Calculations on LiVMo2Se6 [#193] with r²SCAN yield a bulk modulus B0 of 45 GPa.